Computed values

PBEsol ΔSCF on r2SCAN+rVV10 geometries gives a Hf atom (in C3H9HfO3; bonded to 3 O, and to 2 O of the surface) of the adsorbed product of the step O-H* + Hf(OMe)4 → O-Hf(OMe)3* + MeOH on hydroxylated monoclinic HfO<sub>2</sub> (-111) facet with 2.3 terminal OH and 2.3 μ-OH groups per nm² (coverage 0.76 per nm²) (remark: its lab check passed, but had no case like this; its calibration, in a metal, may not carry over; the product may have lower forms; less sure for a transition metal in a compound) a Hf 4f7/2 core ionization energy (relative to the vacuum level of the surface with no adsorbate, calibrated using one experimental peak) of 20.98 eV.